LiBeSb (P4/nmm) by PET-MAD-S 1.6 (machine-learned potential) (remark: without LO-TO splitting) → top zone-centre optical mode 413 1/cm
BeZn4Te5 (I-4m2) by PBEsol (remark: without LO-TO splitting) → top zone-centre optical mode 457 1/cm
Ga7P3As3Sb (R3m), +1.2% axial strain in the [0001] direction by PBEsol (remark: without LO-TO splitting) → top zone-centre optical mode 358 1/cm
BaCu2SiSe2Te2 (C2) by r2SCAN (remark: without LO-TO splitting) → top zone-centre optical mode 399 1/cm
Ti3S2Se4 (P3m1), under biaxial strain of +1% in the (0001) plane, other dimensions fixed by rVV10 (remark: without LO-TO splitting) → top zone-centre optical mode 329 1/cm
ZrPtSi (Pnma) by r2SCAN (remark: without LO-TO splitting) → top zone-centre optical mode 382 1/cm
WB2 (R-3m) by PET-OMAD-S (machine-learned potential) (remark: without LO-TO splitting) → top zone-centre optical mode 909 1/cm
MnSF (P3m1) by r2SCAN+rVV10 (remark: not the ground state; without LO-TO splitting) → top zone-centre optical mode 332 1/cm
Ti2Zn (P63/mmc) by HSE06 (remark: doubtful: a missing or small moment may come from starting with too little spin, or none; without LO-TO splitting) → top zone-centre optical mode 270 1/cm
CuSnSbTe (R3m) by HSE06 (remark: without LO-TO splitting) → top zone-centre optical mode 208 1/cm
B3AlN3As (Amm2), 1.5 GPa by SevenNet-l3i5 (machine-learned potential) (remark: without LO-TO splitting) → top zone-centre optical mode 1043 1/cm
GeSb2Se4 (R-3m) by LDA (remark: without LO-TO splitting) → top zone-centre optical mode 210 1/cm
ZrTiAg2Si4 (P4mm) by PET-OMAD-S (machine-learned potential) (remark: without LO-TO splitting) → top zone-centre optical mode 332 1/cm
α-SrSiO3, (001) plane strained biaxially by +2.4% by PBEsol (remark: without LO-TO splitting) → top zone-centre optical mode 1114 1/cm
Cd3STe2 (Imm2), (001) plane strained biaxially by -1% by r2SCAN (remark: without LO-TO splitting) → top zone-centre optical mode 262 1/cm
Cd2HgS2Te (Imm2) by PET-OMat-S (machine-learned potential) (remark: without LO-TO splitting) → top zone-centre optical mode 255 1/cm